With rev-vdW-DF2, we obtain for the Ti_Nb defect 1.2 Å beneath the Si-terminated (10-12) surface of NbSi₂ a signed vertical distance of Ti above the clean slab's top atoms of -1.17 angstrom, a shift of Ti from its lattice site of 0.02 angstrom, a shortest Ti–Si distance of 2.56 angstrom, a Ti Bader charge of 1.14 e and a Δr_max (host atoms) of 0.04 angstrom.